Computed values

wurtzite zinc(II) oxide (space group P63mc), Va_Zn center, charge 0, spin 1, about Cs symmetry, nucleus: Zn with 4 O at 1.94 to 2.00 Å, 2.0 Å from the atom with the most spin, mean of 2 alike, the lower in isotropic coupling's size of 2 such | r2SCAN on HSE06 geometries (remark: the isotropic part lacks core polarization) | a_iso(⁶⁷Zn) -9.35 MHz | ⁶⁷Zn anisotropic hyperfine constant b (A∥ = a + 2b) -0.92 MHz
indium gallium zinc oxide (InGaZnO4) (space group P2/m), vanadium substitutional on Ga, Ga and Zn ordered in rows, charge +1, spin 1/2, about Cs symmetry, nucleus: Zn with 4 O at 1.96 to 2.02 Å, 3.25 Å from the atom with the most spin, mean of 2 alike | DFT-HSE06 (remark: the isotropic part lacks core polarization) | a_iso(⁶⁷Zn) 5.64 MHz | ⁶⁷Zn anisotropic hyperfine constant b (A∥ = a + 2b) 0.25 MHz